Simulation summary

Crystal	Space group	Case	experiment	Functional	Formation energy [eV atom⁻¹]
CsScMo₂O₈	P3̄m1	-	-	DFT (r2SCAN)	-2.6
ZnAlAsSe	R3m	-	-	DFT (r2SCAN)	-0.7
Ga1.875Y0.125O3	C2/m	random alloy	-	DFT (r2SCAN)	-2.2
GeNbTe	P4/nmm	-	-	r2SCAN+rVV10	-0.4
BiFe₀.₃₇₅Al₀.₆₂₅O₃	R3c	random solid solution	-	r2SCAN+U	-2.0
Ca2CrN3	P-1	-	-	DFT (r2SCAN)	-1.2
Nb₁.₅Ti₁.₅B₄	Immm	random solid solution	-	DFT (r2SCAN)	-1.0
La2MgRh0.5Ti0.5O6	P21/c	random alloy	-	DFT (r2SCAN)	-3.2
Cr₀.₇₅Mo₀.₂₅	Im3̄m	random solid solution	-	DFT (r2SCAN)	0.1
NdRh₂P₂	P4/nmm	-	-	DFT (r2SCAN)	-1.2
Hg0.891Mg0.109S	F-43m	random alloy	-	r2SCAN+rVV10	-0.4
Cu₂ZnSn₀.₁₂₅Ge₀.₈₇₅S₄	Pmn2₁	random solid solution	-	DFT (r2SCAN)	-0.6
HfSnSe₄	P2/m	-	-	r2SCAN+rVV10	-0.9
Li₂UCl₆	P3̄1c	-	-	r2SCAN+rVV10	-2.1
Bi₅Ir₂O₁₂	C2/m	-	-	DFT (r2SCAN)	-1.1
SiS₂	P2₁/c	-	SiS2 (Ibam): formation enthalpy -250.6 kJ/mol (298 K)	r2SCAN+rVV10	-0.8
AlRhCl6	C2	-	-	r2SCAN+rVV10	-1.4
1T-TaSe₂	P3̄m1	-	-	r2SCAN+rVV10	-0.9
BaCoO₂	P3₁21	-	-	r2SCAN+U	-2.1
CaBi₂O₄	C2/c	-	-	DFT (r2SCAN)	-1.9
Hf₀.₅Mg₀.₅B₂	P6/mmm	random solid solution	-	DFT (r2SCAN)	-0.6
LuNi₀.₂₅Mn₀.₇₅O₃	P2₁/c	random solid solution	-	r2SCAN+U	-2.9
Bi₂Te₂Se₀.₈₆₇S₀.₁₃₃	R3̄m	random solid solution	-	r2SCAN+rVV10	-0.3
CuIn₀.₇₅Ga₀.₂₅Se₂	I4̄2d	random solid solution	-	DFT (r2SCAN)	-0.6